At the r2SCAN on HSE06 geometries level, substitutional nitrogen complexed with substitutional beryllium in cubic C (Fd-3m, no. 227) (charge 0, spin 1/2, about Cs symmetry, nucleus: Be with 1 N at 1.62 Å and 3 C at 1.64 to 1.77 Å, part of the defect, 1.77 Å from the atom with the most spin) shows an isotropic part of the beryllium-9 hyperfine coupling tensor of 3.32 MHz, a ⁹Be anisotropic hyperfine parameter b (A∥ = a + 2b) of -3.32 MHz, a ⁹Be quadrupole coupling constant of -1.34 MHz and a N↑ − N↓ in the atom's Voronoi cell of 0.100 electrons.
At the r2SCAN on HSE06 geometries level, Be on Si's site next to interstitial F in 4H-SiC (P63mc) (4H polytype, charge 0, spin 1/2, on the hexagonal site of Si, about Cs symmetry, nucleus: Be with 1 F at 1.52 Å and 2 C at 1.71 Å, part of the defect, 2.46 Å from the atom with the most spin) shows an isotropic part of the beryllium-9 hyperfine coupling tensor of 2.67 MHz, a ⁹Be anisotropic hyperfine parameter b (A∥ = a + 2b) of -1.08 MHz, a ⁹Be quadrupole coupling constant of -2.29 MHz and a N↑ − N↓ in the atom's Voronoi cell of 0.032 electrons.
According to DFT-HSE06, substitutional silicon on the gallium site complexed with substitutional beryllium on the gallium site in β-Ga<sub>2</sub>O<sub>3</sub> (C2/m, no. 12) (charge +1, spin 1/2, on the Ga site with 4 O at a mean 1.84 Å and the Ga site with 4 O at a mean 1.84 Å, about Cs symmetry, nucleus: Be with 3 O at 1.60 to 1.64 Å, part of the defect, 2.04 Å from the atom with the most spin) has an isotropic part of the beryllium-9 hyperfine coupling tensor of 1.74 MHz, a ⁹Be anisotropic hyperfine parameter b (A∥ = a + 2b) of -0.93 MHz, a ⁹Be quadrupole coupling constant of 1.49 MHz, a η<sub>EFG</sub> of 0.02, a N↑ − N↓ in the atom's Voronoi cell of -0.006 electrons and a local s-channel spin population (PAW-sphere projection) of -0.001 electrons.